{"formula": "a-InGaZnO4 (cooling rate 3 K/ps)", "case": "Zn atom (bonded to 4 O; 3.99 Å from the defect) at interstitial H (charge -1; as a hydroxyl; nearest metals Zn at 2.3 Å, Zn at 2.5 Å, In at 2.6 Å, In at 2.6 Å and Ga at 3.0 Å)", "xc": "r2SCAN", "remark": "not checked against measurements; a learned potential made the glass; it may ionize in a larger cell; metals trap two of the electrons, and in HSE06 such forms are almost never as stable as charge +1; without the cell's charged background, about 0.2 eV higher per unit of positive charge; with the core hole its sign may differ", "initial-state Zn 1s binding energy relative to the average for zinc in the defect-free film [eV]": 0.18, "initial-state Zn 1s core-level binding energy shift relative to the same atom in the defect-free structure [eV]": 0.07}